PBEsol+DMFT run on dolerophanite (Cu2SO5) finished: max. long-lived d moment (PM state) = 0.915 μ_B, largest instantaneous d-electron local moment = 0.962 μ_B
PBEsol+DMFT run on Mo1 O4 Sn1 (space group I41md) (remark: not the ground state) finished: max. long-lived d moment (PM state) = 1.757 μ_B, largest instantaneous d-electron local moment = 2.162 μ_B
PBEsol+DMFT run on Cr1 F6 Mg1 Rb1 (space group P312) finished: max. long-lived d moment (PM state) = 2.930 μ_B, largest instantaneous d-electron local moment = 3.012 μ_B
PBEsol+DMFT run on Hf2 Si1 (space group I4/mcm), nickel at the hafnium position, dopant: Ni, 25% finished: max. long-lived d moment (PM state) = 0.061 μ_B, largest instantaneous d-electron local moment = 1.049 μ_B